Simulation summary

With r²SCAN+rVV10 with HSE06 band edges, we obtain for the R-3m Ba3Nb2O8(01-12)/I-42d CuGaS2(101) interface a hole barrier from the film into the substrate of -2.36 eV and an electron barrier from the substrate into the film of 1.65 eV.
Calculations on C2/m TaSb2(10-1) deposited on Pm-3m LiTl(110) with r²SCAN+rVV10 yield a W_sep of 1.05 J/m², a shortest nearest-neighbor distance across the interface of 2.66 Å and a contact potential difference Φ(film) − Φ(substrate) of 1.28 eV.